Calculated properties

Q: What does r²SCAN give for GeSi$_3$O$_8$ (space group #12)?
A: The electron effective mass m* is 0.48 m_e.

Q: What does PBE+D3 give for CaCdMg$_2$Se$_4$ (space group #8) ((001)-plane biaxial strain: +1%)?
A: The electron effective mass m* is 0.19 m_e.

Q: What does LDA give for Al$_3$GaZn$_2$O$_8$ (space group #8) ((100)-plane biaxial strain: +1.6%)?
A: The electron effective mass m* is 0.30 m_e.

Task: estimate the GGA-PBE result for InGaN2 (space group Cm).
Answer: electron effective mass m* 0.05 m_e

Task: estimate the GGA-PBEsol result for SnZr$_3$Ba$_4$O$_{12}$ (space group #123) (under biaxial strain of +2% in the (001) plane, other dimensions fixed).
Answer: electron effective mass m* 0.59 m_e

Q: What does GGA-PBEsol give for NiScP (space group #216)?
A: The electron effective mass m* is 1.10 m_e.

Q: What does GLLB-SC give for pyrochlore In$_2$Ge$_2$O$_7$?
A: The electron effective mass m* is 0.25 m_e.

Q: What does PBEsol+D3(BJ) give for Cd$_3$Mg$_3$SeTe$_5$ (space group #156) (sheared by +3% between the [11-20] and [1-100] axes)?
A: The electron effective mass m* is 0.11 m_e.

Q: What does PW91 give for GaSc$_2$Y$_3$N$_6$ (space group #156)?
A: The electron effective mass m* is 0.26 m_e.

Task: estimate the GGA-PBE result for Ti$_2$ZrHfO$_8$ (space group #21) ((100)-plane biaxial strain: +2%) (remark: doubtful).
Answer: electron effective mass m* 0.86 m_e

Task: estimate the SCAN result for HfZr$_3$O$_8$ (space group #38).
Answer: electron effective mass m* 0.87 m_e

Q: What does revPBE+D3(BJ) give for MgGeO$_3$ (space group #12) (under biaxial strain of +2% in the (001) plane, other dimensions fixed)?
A: The electron effective mass m* is 0.35 m_e.

Task: estimate the revTPSS result for hexagonal La2O3 (space group P-3m1) (remark: doubtful).
Answer: electron effective mass m* 1.31 m_e

Q: What does rSCAN give for YKS$_2$ (space group #166)?
A: The electron effective mass m* is 0.57 m_e.

Q: What does r2SCAN+rVV10 give for ScLaSb$_2$O$_6$ (space group #160)?
A: The electron effective mass m* is 0.73 m_e.

Q: What does LDA give for GaB$_3$N$_2$P$_2$ (space group #25) (under an applied pressure of 2 GPa)?
A: The electron effective mass m* is 0.47 m_e.

Q: What does r²SCAN give for TaBiBa$_2$O$_6$ (space group #25)?
A: The electron effective mass m* is 1.09 m_e.

Task: estimate the LDA result for H2SeO4 (space group P212121) (+0.5% uniaxial strain along [010]).
Answer: electron effective mass m* 0.61 m_e

Q: What does GGA-PBEsol give for BiLi$_2$SbO$_6$ (space group #146) (using the Li$_2$BiAsO$_6$ cell parameters)?
A: The electron effective mass m* is 0.47 m_e.

Task: estimate the RPBE result for Al$_2$YLaO$_6$ (space group #123).
Answer: electron effective mass m* 0.55 m_e

Q: What does GGA-PBEsol give for TaVO5 (space group P21/m) (-1% uniaxial strain along [100]) (remark: doubtful)?
A: The electron effective mass m* is 4.63 m_e.

Task: estimate the GGA-PBE result for Hf$_2$SiGeO$_8$ (space group #47).
Answer: electron effective mass m* 0.34 m_e

Q: What does GGA-PBE give for LuYLa$_2$O$_6$ (space group #156) (under biaxial strain of -2.25% in the (0001) plane, other dimensions fixed) (remark: doubtful)?
A: The electron effective mass m* is 1.56 m_e.

Task: estimate the GGA-PBE result for AlInYN$_3$ (space group #156).
Answer: electron effective mass m* 0.43 m_e

Task: estimate the BLYP result for HfBa$_3$F$_{10}$ (space group #47) (using the Pb$_3$HfF$_{10}$ cell parameters) (remark: doubtful).
Answer: electron effective mass m* 8.24 m_e

Q: What does r²SCAN give for BaAl2B2O7 (space group R32)?
A: The electron effective mass m* is 0.54 m_e.

Q: What does GGA-PBE give for ZnMgSi$_2$N$_4$ (space group #7) ((001)-plane biaxial strain: +2%)?
A: The electron effective mass m* is 0.32 m_e.

Task: estimate the GGA-PBEsol result for Zr$_2$PbBaO$_6$ (space group #38) ((001)-plane biaxial strain: +4.5%).
Answer: electron effective mass m* 0.76 m_e

Task: estimate the revPBE+D3(BJ) result for AuRb$_5$Se$_3$ (space group #189).
Answer: electron effective mass m* 0.29 m_e

Q: What does GGA-PBEsol give for BaCsI$_3$ (space group #221)?
A: The electron effective mass m* is 0.38 m_e.

Q: What does optB88-vdW give for ScGaBN$_3$ (space group #156)?
A: The electron effective mass m* is 0.26 m_e.

Task: estimate the vdW-DF-cx result for Sc$_2$Ge$_2$Te$_5$ (space group #164).
Answer: electron effective mass m* 0.50 m_e